Computed values

NiAs-type CrSb [P63/mmc] by DFT (PBEsol) (remark: doubtful) => Fermi velocity averaged over the Fermi surface 4.867 10⁵ m/s
MgSnBi2 [R3m] by LDA+SOC => Fermi velocity averaged over the Fermi surface 3.984 10⁵ m/s